Calculations on Hf3AuZn2 in P-3m1 with DFT-PBEsol yield a cell volume per atom of 17.9 A^3/atom.
Calculations on NbSi<sub>5</sub>C<sub>3</sub>Ge<sub>3</sub> in #156 with rev-vdW-DF2 yield a density of electronic states g(E) within roughly 0.4 eV on either side of the Fermi level of 0.304 states/eV per atom.
Calculations on Cd<sub>4</sub>P<sub>6</sub>ICl in #5 ((010) in-plane biaxial strain of +1.6%) with DFT-r2SCAN yield a harmonic average of the effective mass of holes over crystal directions of 0.566 m0, an E(ε) − E(0) of 2.675 meV/atom and a half-trace of the in-plane stress tensor (compression negative) of 1.279 GPa.
With PBE+D4, we obtain for In2AlN3 in Cmc21 a cell volume per atom of 13.7 A^3/atom.
With PET-OMAD-S (machine-learned potential), we obtain for ZrZn<sub>4</sub>Sb<sub>2</sub>As<sub>2</sub> in #123 ((001) in-plane biaxial strain of +1.5%) a cell volume per atom of 22.2 A^3/atom.
With DFT-r2SCAN, we obtain for the cobalt platinum silicide Co<sub>3</sub>Pt<sub>2</sub>Si<sub>10</sub> in #139 an E<sub>f</sub> of -0.44 eV per atom.
Calculations on SnSiO4 in C2 with SevenNet-0 (machine-learned potential) yield a wavenumber of the lowest-lying optical phonon at the Brillouin zone centre (negative if imaginary) of 16.53 cm^-1.
With HSE06@PBE, we obtain for Ga<sub>3</sub>InSe<sub>3</sub>S in #156 ((0001) in-plane biaxial strain of +1%) a theoretical electronic band gap of 1.18 eV.